Simulation summary

* Sm3Ru4Ge13 [#115]: r²SCAN (remark: 4f moments left out) magnetic moment 0.00 μB per atom